DFT results

We ran DFT (PBEsol) on Zn2SeS (P-4m2) and found that its mean atomic volume is 20.8 Å3/atom.